Calculated properties

* Mg₃Ni₅O₈ (space group R3̄m), Cr substituting for Ni (site 1 of 3), 1 in 10: r²SCAN+rVV10 (remark: not the ground state) calculated max. energy gap near EF 1.529 eV, calculated electronic gap between occupied and empty levels 0.000 eV